Calculated properties

Crystal	Symmetry	Case	Functional	Result	experimental value
ScBAs2	Cm	cadmium replacing scandium (Cd_Sc) (12-fold site), 1 out of 9	PBE	cell parameter a 15.55 Å; cell parameter along the b axis 3.424 Å; c 8.341 Å; average bond length at the dopant site (12 nearest neighbors) 3.084 Å; change in average atomic volume 1.559 %	-
2H-SiC(10-10)	P6_3mc	13.3 Å film with H-terminated surfaces	HSE06@PBE	calculated band gap Eg 3.6 eV	bulk SiC (2H, P63mc): band gap 3.2 eV
L12 LuGa3(111)	-	7.2 Å thick layer	r2SCAN	surface formation energy 1.1 J/m2	-
Ti2NbTa2C5	R3m	P substituting for C (site 3 of 5), 20% P	LDA	density of states N(E) averaged over approximately EF ± 0.4 eV 0.433 states/eV per atom	-